First-principles data

At the DFT (r2SCAN) level, chalcopyrite AgGaSe2 (I-42d) (temperature: 300) shows a κph anisotropy ratio (max/min, 300 K, r2SCAN-BTE) of 1.12, a fractional contribution of intermode tunnelling to κph at room temperature from the phonon Boltzmann equation in r2SCAN of 16 % and a fractional four-phonon contribution to the inverse lifetime of heat-carrying phonons at room temperature from Boltzmann transport theory at the r2SCAN level of 34 %.
At the DFT (r2SCAN) level, anatase (O2Ti) shows a κph anisotropy ratio (max/min, 300 K, r2SCAN-BTE) of 2.05, a minimum over directions of the lattice thermal conductivity κl at room temperature from r2SCAN Boltzmann transport of 5.83 W/(m K), a ⟨Γ/ω⟩ (phonon BTE, r2SCAN, 300 K) of 3.9 %, a max. principal κL (300 K, BTE, r2SCAN) of 11.97 W/(m K), a phonon mean-free-path at a normalised accumulated thermal conductivity of 0.5 at room temperature (Peierls–Boltzmann equation, r²SCAN) of 22.2 nm and a r2SCAN-BTE orientationally averaged lattice thermal conductivity at room temperature in the isotopically pure limit of 9.95 W/(m K).
According to DFT (r2SCAN), orthorhombic FeS2 has a κph anisotropy ratio (max/min, 300 K, r2SCAN-BTE) of 1.54, a minimum over directions of the lattice thermal conductivity κl at room temperature from r2SCAN Boltzmann transport of 48.61 W/(m K), a ⟨Γ/ω⟩ (phonon BTE, r2SCAN, 300 K) of 0.2 %, a max. principal κL (300 K, BTE, r2SCAN) of 75.00 W/(m K), a phonon mean-free-path at a normalised accumulated thermal conductivity of 0.5 at room temperature (Peierls–Boltzmann equation, r²SCAN) of 58.3 nm and a r2SCAN-BTE orientationally averaged lattice thermal conductivity at room temperature in the isotopically pure limit of 64.07 W/(m K).
According to DFT (r2SCAN), hexagonal LiSbZn (P63mc) has a κph anisotropy ratio (max/min, 300 K, r2SCAN-BTE) of 1.18, a minimum over directions of the lattice thermal conductivity κl at room temperature from r2SCAN Boltzmann transport of 1.98 W/(m K), a ⟨Γ/ω⟩ (phonon BTE, r2SCAN, 300 K) of 6.2 %, a max. principal κL (300 K, BTE, r2SCAN) of 2.34 W/(m K), a phonon mean-free-path at a normalised accumulated thermal conductivity of 0.5 at room temperature (Peierls–Boltzmann equation, r²SCAN) of 11.0 nm and a r2SCAN-BTE orientationally averaged lattice thermal conductivity at room temperature in the isotopically pure limit of 2.11 W/(m K).
At the DFT (r2SCAN) level, O6Pt3Zn (Cmmm) shows a κph anisotropy ratio (max/min, 300 K, r2SCAN-BTE) of 1.71, a minimum over directions of the lattice thermal conductivity κl at room temperature from r2SCAN Boltzmann transport of 16.42 W/(m K), a ⟨Γ/ω⟩ (phonon BTE, r2SCAN, 300 K) of 1.2 %, a max. principal κL (300 K, BTE, r2SCAN) of 28.02 W/(m K), a phonon mean-free-path at a normalised accumulated thermal conductivity of 0.5 at room temperature (Peierls–Boltzmann equation, r²SCAN) of 112.5 nm and a r2SCAN-BTE orientationally averaged lattice thermal conductivity at room temperature in the isotopically pure limit of 22.46 W/(m K).
At the DFT (r2SCAN) level, IrLaS3 (Cmcm) (temperature: 300) shows a κph anisotropy ratio (max/min, 300 K, r2SCAN-BTE) of 2.56, a fractional contribution of intermode tunnelling to κph at room temperature from the phonon Boltzmann equation in r2SCAN of 1 % and a fractional four-phonon contribution to the inverse lifetime of heat-carrying phonons at room temperature from Boltzmann transport theory at the r2SCAN level of 6 %.
According to DFT (r2SCAN), NaPSn (P63mc) has a κph anisotropy ratio (max/min, 300 K, r2SCAN-BTE) of 3.26, a minimum over directions of the lattice thermal conductivity κl at room temperature from r2SCAN Boltzmann transport of 1.50 W/(m K), a ⟨Γ/ω⟩ (phonon BTE, r2SCAN, 300 K) of 2.8 %, a max. principal κL (300 K, BTE, r2SCAN) of 4.90 W/(m K), a phonon mean-free-path at a normalised accumulated thermal conductivity of 0.5 at room temperature (Peierls–Boltzmann equation, r²SCAN) of 22.2 nm and a r2SCAN-BTE orientationally averaged lattice thermal conductivity at room temperature in the isotopically pure limit of 3.91 W/(m K).
At the DFT (r2SCAN) level, half-Heusler CoSbTi shows a κph anisotropy ratio (max/min, 300 K, r2SCAN-BTE) of 1.00, a minimum over directions of the lattice thermal conductivity κl at room temperature from r2SCAN Boltzmann transport of 24.99 W/(m K), a ⟨Γ/ω⟩ (phonon BTE, r2SCAN, 300 K) of 0.4 %, a max. principal κL (300 K, BTE, r2SCAN) of 24.99 W/(m K), a phonon mean-free-path at a normalised accumulated thermal conductivity of 0.5 at room temperature (Peierls–Boltzmann equation, r²SCAN) of 88.5 nm and a r2SCAN-BTE orientationally averaged lattice thermal conductivity at room temperature in the isotopically pure limit of 25.57 W/(m K).